Crystal & observed & Theory & Energy of formation [eV per atom] \\
\hline
cubic GeTe & GeTe (R3m): formation enthalpy = -7.8 kcal/mol (298 K) & revPBE & -0.06 \\